| compound | symmetry | method | harmonic mean of the directional hole effective masses [m_0] | G_VRH [GPa] | Hill Young's modulus EH [GPa] | C11 [GPa] | C12 [GPa] |
|---|---|---|---|---|---|---|---|
| Rb₆OTe₂ | Fm-3m | PBEsol | 0.585 | 8.70 | 21.33 | 25.12 | 6.93 |